Computed values

vacancy-compensated Ca-doped Pca2₁ Hf₀.₅Zr₀.₅O₂, Ca on 3.12% of cation sites and vacancies on 1.56% of O sites, εxx = εyy = +1% referred to the polar phase's (111) plane, this phase's own lowest-energy orientation, one SQS realization, Zr₁₆Hf₁₅CaO₆₃
functional: HSE06 on r2SCAN+rVV10 geometries
remark: not checked against measurements
computed bandgap energy (counting any defect levels): 5.09 eV

tetragonal Hf₀.₅Zr₀.₅O₂:Ce (P42/nmc, Ce at 6.25% of cations), εxx = εyy = +3% referred to the polar phase's (111) plane, this phase's own lowest-energy orientation, one SQS realization, Hf₁₅Zr₁₅Ce₂O₆₄
functional: r2SCAN
remark: not checked against measurements; the tetragonal cell is distorted, and is tetragonal only on average
computed bandgap energy (counting any defect levels): 2.38 eV